Calculated properties

α-cristobalite SiO2(101) surface with 4.9 single silanol groups per nm², band of the O-H stretch of weakly hydrogen-bonded OH bonded to Si (the lower in wavenumber of 2 such; one mode per cell) at the reacting site before the step O-H* + Hf(MeCp)2Me(OMe) → O-Hf(MeCp)2Me* + MeOH, lateral cell size 1.6 nm² / r2SCAN+rVV10 (remark: not checked against measurements) / infrared intensity (per cell, field normal to the surface): 17 km/mol
bare monoclinic ZrO2(-111), ligand transfer O* + BF3 → O-BF2* + F*, which hands F to a top Zr atom (originally bonded to 6 O), 1.33 nm² cell / HSE06-D3(BJ)//r2SCAN+rVV10 (remark: not checked against measurements; a higher saddle may lie on the way; the ligand ends on another atom; the saddle covers only a later part of the step) / activation barrier (from the adsorbed state): 0.29 eV / transition-state energy (relative to the separated reactants): -2.09 eV
β-Si3N4(0001) functionalized with NH2 at 6.0/nm² and NH at 6.0/nm², band of the antisymmetric deformation of CH3 bonded to C (mixed with the antisymmetric deformation of CH3 bonded to N; 12 modes per cell) at the reacting site after the step N-H* + Mo(NtBu)2(NMe2)2 → N-Mo(NtBu)2(NMe2)* + HNMe2, lateral cell size 1.5 nm² / PBEsol (remark: not checked against measurements; the product may have lower forms; rough, from few k-points) / infrared intensity (per cell, summed over both in-plane directions): 61 km/mol
hydroxylated monoclinic HfO2 (001) with a bridging OH coverage of 7.6 per nm², ordered monolayer of the silanetriol C12H28O3Si (O-H* + R-Si(OH)3 → O-Si(OH)2R* + H2O, R = dodecyl), molecules packed at 3.79 per nm², 1 to a cell / rev-vdW-DF2 (remark: this kind of calculation missed its lab check; such changes were mostly too negative; the silanes aren't cross-linked) / change in work function on coating (the step in the vacuum level, with no band bending): -0.54 eV
W in place of one Ti atom 4.2 Å below the Si-terminated C49-TiSi2(021) surface, axes a < c < b / RPBE on rescaled rev-vdW-DF2 geometries (remark: the same calculation in rev-vdW-DF2 missed its lab check on pure metals; the real surface would probably be partly covered by its own adatoms) / substitution energy (W taken from solid W, Ti returned to solid Ti): 1.35 eV / segregation energy (from the like site 4.5 Å deep, negative if this site is favored): -0.11 eV
4H-CSi, Sc_{Si}–F_{C} pair, 4H polytype, charge -1, spin 1/2, on the hexagonal site of Si and the quasi-cubic site of C, about Cs symmetry, nucleus: Sc with 1 F at 2.02 Å and 3 C at 2.13 to 2.17 Å, part of the defect and with the most spin / PBEsol on HSE06 geometries / net spin on the atom (in its Voronoi cell): 0.189 electrons
reaction SiHCl3* → SiCl3* + H* on Si-terminated CoSi2(111) precovered with 6.3 CH2CHCH2 per nm², simulation cell of 1.12 nm² in the surface plane / r2SCAN+rVV10//rev-vdW-DF2 (remark: the same calculation in rev-vdW-DF2 missed its lab check on clean surfaces' barriers; the barrier may be too high, as the path starts above the reactants' lowest state; the surface itself rearranges; the layer rearranges into a higher form than its reference, and a lower one may exist; the search may have missed a lower arrangement of the layer; the barrier may be too low, as DFT didn't follow the whole path) / energy of the transition state relative to the gas-phase reactant: 1.89 eV
corundum-type Ga2O3, point defect P_{Ga}, neutral charge state / PBEsol (partly with r2SCAN force constants) + T-matrix (remark: not checked against measurements) / lowest resonant phonon-scattering frequency (sharp or broad, from the scattering phase shifts): 3.9 THz
the reaction Si2H6* → 2 SiH3* on Ni/Si-terminated NiSi(111) precovered with 1.7 CH2CHCH2 per nm², 1.16 nm² cell / RPBE//rev-vdW-DF2 (remark: the saddle has no imaginary mode on a rigid slab; the surface itself rearranges; an earlier saddle may be higher) / reverse activation barrier from the separately adsorbed products: 1.74 eV / energy of the transition state relative to the gas-phase reactant: 0.66 eV
hexagonal AlN (P6_3mc), Ni on Al's site at the threading screw (c-type) dislocation, pure screw, b = [0001] along its own line, minimum-energy core found, single defect in a cell 10.0 Å long along the line / HSE06 on r2SCAN geometries (remark: not checked against measurements) / transition level above the bulk valence band (-1/-2, in the bulk): 4.77 eV
MeCpH_ads → MeCp_ads + H_ads on Ir(100), MeCpH: 1-methylcyclopentadiene / rev-vdW-DF2 / C-H distance in the transition state (breaking bond): 1.44 Å / magnitude of the transition state's imaginary frequency (rigid slab): 716 cm-1 / net Bader charge on the adsorbate in the transition state: -0.05 e / zero-point correction to the forward barrier: -0.13 eV
F_i in a supercell of amorphous HfO2 between TiN(001) electrode slabs, in the electrode, 2.2 Å from interface 1, 8.6×10¹³ cm⁻² / r²SCAN (remark: one site in one model; the defect moves or rebonds away from this site; only metastable here; not checked against measurements) / formation energy at the electrode's Fermi level (against F2 molecules): 1.64 eV
gaseous Ru(vtms)(CO)3⁺, doublet, cation of: tricarbonyl(vinyltrimethylsilane)ruthenium / ωB97X-D3(BJ) / Hirshfeld spin population on each carbonyl ligand: 0.01
Ge(100)-(2×1), with one H on each dimer atom, etch step (*Ge)2GeBr2 + Br(g) → (*Ge)GeBr3 + *Ge• (Br• breaking the Ge-Ge back bond; once the site has reacted with 1 HBr), 1.28 nm² cell / rev-vdW-DF2//r2SCAN+rVV10 (remark: r2SCAN+rVV10 missed its lab check on barriers; a barrierless path may exist; its electronic state is in doubt; semilocal DFT tends to lower or remove radicals' barriers; the path was followed in a higher electronic state; the saddle covers only part of the step; without the halogen atom's spin-orbit coupling) / transition-state energy (relative to the separated reactants): -1.41 eV
SiGe (F-43m) with Pb on 1.56% of the Si sites (3.7×10²⁰ cm⁻³), ordered alloy, periodic array of neutral dopants, at the undoped r2SCAN lattice, no spin-orbit coupling / TASK on r2SCAN geometries (remark: not checked against measurements) / band velocity relative to the undoped band's (corrected for the array's band folding, conduction band, at the level that one electron per dopant would reach): 0.99 / spectral weight kept by the unfolded band (conduction band, at the level that one electron per dopant would reach): 97 % / share of the band on Pb (conduction band, at the level that one electron per dopant would reach): 1.0 % / share of the band on the replaced atom before doping (conduction band, at the level that one electron per dopant would reach): 0.7 %
oxidation of the In–N bond in the InN cluster model InCl2(H2O)-NH2 by Br2 in aqueous solution, 3 more waters included explicitly, 1 mol dm⁻³ etchant, oxidation proceeds stepwise / PBE0-D3(BJ)/SMD//B3LYP-D4 (remark: this method missed its lab check; includes the metal's uptake of water; the metal may hold too few waters) / Gibbs energy of the reactant complex relative to the separated reactants (25 °C): 17.3 kJ/mol / Gibbs energy of the first intermediate relative to the separated reactants (with the bond whole and no new group other than water on the metal, 25 °C): 2.8 kJ/mol / Gibbs energy of the second intermediate relative to the separated reactants (with the bond whole and no new group other than water on the metal after the oxidant has split, 25 °C): -11.8 kJ/mol / Gibbs energy of the third transition state relative to the separated reactants (In-Br forms, 25 °C): 9.6 kJ/mol / Gibbs energy of the third intermediate relative to the separated reactants (with the bond whole and a new group other than water on the metal after the oxidant has split, 25 °C): -21.1 kJ/mol / Gibbs energy of the fourth transition state relative to the separated reactants (In-N breaks, 25 °C): 6.3 kJ/mol
a-In-Ga-O (cation ratio In:Ga = 1:1), O atom (bonded to 2 In and 1 Ga; 3.49 Å from the defect) at interstitial H (charge +1; as a hydroxyl; nearest metals In at 2.6 Å, In at 2.6 Å, In at 3.0 Å, In at 3.4 Å and In at 3.4 Å) / r²SCAN (remark: not checked against measurements; a learned potential made the glass; without the cell's charged background, about 0.2 eV higher per unit of positive charge; with the core hole its sign may differ) / initial-state O 1s binding-energy shift (relative to its element's mean in the defect-free film): -0.31 eV / initial-state O 1s binding-energy shift (relative to the same atom without the defect): -0.04 eV
AlF3, recoiling F atom, α-AlF3 structure, bonded to 2 Al, 176-atom cell at 0 K, kicked along [-0.81 -0.19 1 0.1], 79° from pointing at a bonded neighbour, on a line that passes 0.8 Å from the F atom 3.3 Å ahead, one trajectory after a recoil of 35.7 eV / r²SCAN (remark: not checked against measurements; may depend on the cell's size, as an interstitial ended nearer an image of its vacancy) / energy stored in the relaxed damage: 5.48 eV
the reaction CH3OH* → CH3O* + H* on Mo(110) precovered with 3.6 PF3 per nm², 1.12 nm² cell / harmonic transition-state theory on rev-vdW-DF2 (remark: this method missed its lab check on clean surfaces' barriers) / log10 of the forward rate constant in s⁻¹ (200 °C): 10.4 / log10 of the forward rate constant in s⁻¹ (300 °C): 10.9 / log10 of the forward rate constant in s⁻¹ (400 °C): 11.3 / log10 of the backward rate constant in s⁻¹ (300 °C, per site at unit coverages): -2.0
reaction of OH⁻ with Si(CH2OH)(OH)2-OSiH3 in water that breaks the Si-O bond (cluster model of a low-k film or silane monolayer), 3 extra explicit H2O, [etchant] = 1 M, associative pathway / ωB97M-V/C-PCM//B3LYP-D4 (remark: this method missed its lab check) / Gibbs energy barrier at 25 °C (largest rise from the reactants or any minimum reached first): 46.7 kJ/mol / log10 of the Eyring rate per bond in s⁻¹ (25 °C, 1 mol/L of etchant): 4.6
vacancy-compensated Sc-doped Pca2₁ Hf0.5Zr0.5O2, Sc on 12.5% of cation sites and vacancies on 3.12% of O sites, (111) film biaxially strained by 0%, one Hf14Zr14Sc4O62 SQS, P reversal in 32 f.u., lowest path found, path unconstrained / HSE06 on r2SCAN+rVV10 geometries / calculated band gap (at the transition state): 5.41 eV
MgZnO2 (Pmc21), interstitial Si, an ordered alloy / DD-RSH-CAM (remark: this charge state isn't settled) / distance from the Si atom to its nearest neighbour, O (charge +4): 1.62 Å / distance from the Si atom to its nearest neighbour, O (charge +3): 1.62 Å / distance from the Si atom to its nearest neighbour, O (charge +2): 1.65 Å / distance from the Si atom to its nearest neighbour, O (charge 0): 1.65 Å
Ta at the Σ9 (114)[1-10] symmetric tilt grain boundary in fcc Rh, substituting for Rh, 0.82 solute atoms per nm² / LAK + Landauer transport (remark: the same calculation in r2SCAN missed its lab check on pure metals' clean boundaries; may not be converged) / specific resistance added to the clean boundary's: 0.038 fΩ m² / specific resistance: 0.437 fΩ m² / mean electron reflection probability: 51.1 % / Landauer conductance per area: 1.169 ×10¹⁵ S/m²
reaction Ru(tmm)(CO)3* → Ru(CO)3* + tmm* on Ru(10-15) precovered with 2.4 tmm per nm², 1.69 nm² cell, tmm: trimethylenemethane / harmonic transition-state theory on r2SCAN+rVV10//rev-vdW-DF2 (remark: the same calculation in rev-vdW-DF2 missed its lab check on clean surfaces' barriers; the barrier may be far too high, as the path may not begin at the reactant's lowest pose; may be too fast, as any rise to the separated fragments isn't counted) / log10 of the reaction probability per collision from the gas (300 °C, if the layer doesn't block it): 0.0